r²SCAN predicts that missing O atom near the interface of amorphous Al2O3 with amorphous SiO2 (0.5 Å into the a-SiO2 from interface 1) (remark: one site in one model; one charge is only metastable; the defect moves or rebonds away from this site; the same calculation in HSE06 missed its lab check) has a trap energy E_T − E_V for the 0/-1 transition, with respect to the a-Al2O3 valence band of 5.49 eV and a trap energy E_T − E_V for the 0/-2 transition, with respect to the a-Al2O3 valence band of 4.46 eV.